First-principles data

SrCu₃Ge₄O₁₂ (space group #204)
functional: DFT (r2SCAN)
modulus of rigidity (Hill average): 136.9 GPa
polycrystalline Young's modulus (Hill): 342.4 GPa
c12: 133.6 GPa
c44: 133.5 GPa
largest local spin magnetic moment μ_spin: 0.660 μB
transverse wave speed cT in a polycrystalline solid: 4.565 km s⁻¹

W₂AlInS₈ (space group #12), C2/m chemical order, 0% hetero-pairs
functional: SevenNet-0 (machine-learned potential)
mean atomic volume: 20.8 A^3/atom

Ga₃B₄N₆As (space group #160), using the Al₃B₄N₆As cell parameters
functional: vdW-DF-C09
near-Fermi-level density of states (DOS, window half-width ≈ 0.4 eV): 0.038 states/eV per atom

MnCuCo₄Sn₂ (space group #123), +1.5% biaxial strain parallel to (001), zero out-of-plane strain
functional: DFT-PBEsol
average nearest-neighbor distance ⟨dNN⟩: 2.578 Å
smallest first-neighbour distance of tin: 2.575 Å
longest Sn bond length in the first coordination shell: 2.811 Å

BaSbAs₂ (space group #12), at 2 GPa
functional: DFT-PBEsol
mean atomic volume: 27.3 A^3/atom

Ba₂ScTaO₆ (space group #123)
functional: mBJ
remark: doubtful
average electron effective mass: 0.58 mₑ

VMo₃B₄ (space group #36), Cmc21 chemical order, 50% hetero-pairs
functional: DFT (LDA)
remark: doubtful: it includes the strain energy of another functional's geometry
energy per atom referenced to the Pm atomic arrangement: 2.973 meV per atom

Nb₃Ru (space group #223), under uniaxial strain of -1% in the [111] direction
functional: DFT-PBEsol
near-Fermi-level density of states (DOS, window half-width ≈ 0.2 eV): 0.726 states/eV per atom
energy relative to the unstrained structure: 0.841 meV per atom
uniaxial stress (tension positive): -1.621 GPa

Sc₂AsTe (space group #166)
functional: hybrid DFT (HSE06)
mean atomic volume: 22.7 A^3/atom

C6H8As2 (space group P21/c), at 8 GPa
functional: HISS+SOC
average electron effective mass: 0.63 mₑ

CsSnPBr₆ (space group #149)
functional: PET-OMat-S (machine-learned potential)
remark: without LO-TO splitting
maximum zone-center phonon frequency (no LO-TO splitting): 225 cm^-1

Hf₂CrIr (space group #123)
functional: DFT-PBEsol
near-Fermi-level density of states (DOS, window half-width ≈ 0.2 eV): 0.775 states/eV per atom
Fermi-surface average of vF: 3.180 10⁵ m/s
spin polarization near the Fermi level: -38.01 %
modulus of rigidity (Hill average): 67.26 GPa
polycrystalline Young's modulus (Hill): 179.8 GPa
c11: 229.7 GPa

chalcopyrite BeGeN₂
functional: MS0
harmonic average of the effective mass of holes over crystal directions: 0.547 mₑ

N (space group #167), at 2 GPa
functional: optPBE-vdW
remark: doubtful: the pseudopotential, basis or grid may have caused an error
mean atomic volume: 16.4 A^3/atom

fluorite-type PtAl₂
functional: DFT (LDA)
K0: 145 GPa

HfIr₅Sn₄ (space group #123), using the HfIr₅Al₄ cell parameters
functional: DFT (r2SCAN)
near-Fermi-level density of states (DOS, window half-width ≈ 0.2 eV): 0.741 states/eV per atom

In2Si2O7 (space group P21/m), +1.5% uniaxial strain along [100], other dimensions held
functional: DFT (r2SCAN)
average nearest-neighbor distance ⟨dNN⟩: 1.717 Å
smallest first-neighbour distance of indium: 2.132 Å
longest In bond length in the first coordination shell: 2.526 Å

V₂WMn₂ (space group #166), using the V₂WMo₂ cell parameters
functional: r2SCAN+rVV10
remark: doubtful
near-Fermi-level density of states (DOS, window half-width ≈ 0.2 eV): 0.771 states/eV per atom
spin polarization near the Fermi level: -17.14 %
largest local spin magnetic moment μ_spin: 3.492 μB

ScFeAl₂ (space group #63), moments aligned ferromagnetically
functional: DFT (r2SCAN)
remark: doubtful: it includes the strain energy of another functional's geometry
heat of formation: -0.32 eV per atom

Mg2SnS4 (space group Cmc21)
functional: MACE-MPA-0 (machine-learned potential)
heat of formation: -0.92 eV per atom

NaSr2Fe2N3 (space group C2/c), -4.5% uniaxial strain along [100]
functional: DFT-PBEsol
largest local spin magnetic moment μ_spin: 1.861 μB
energy relative to the unstrained structure: 5.554 meV per atom
uniaxial stress (tension positive): -2.414 GPa

MnFe₃P₄ (space group #25)
functional: HISS
computed bandgap: 0.00 eV

PtPd3P (space group C2/m), +2% biaxial strain in the (001) plane, other dimensions held
functional: DFT-PBEsol
near-Fermi-level density of states (DOS, window half-width ≈ 0.2 eV): 0.456 states/eV per atom
energy relative to the unstrained structure: 15.74 meV per atom
average in-plane stress (σxx + σyy)/2 (tensile > 0): 8.422 GPa

Ag₂SnCl₆ (space group #148)
functional: GW (G₀W₀@r2SCAN)
computed lowest direct bandgap: 4.109 eV